Simulation summary

## Sr2Te3O8 (space group C2/c, no. 15), negative charge carriers (e⁻)
r²SCAN+SOC results
Seebeck coefficient at 300 K (doping 1e+21 per cm³): -75 μV/K

## MnP2O6 (space group C2/c, no. 15), T/K = 300
r²SCAN+U results
lattice thermal conductivity (b): 1.3 W/(m K)
lattice thermal conductivity (c): 1.2 W/(m K)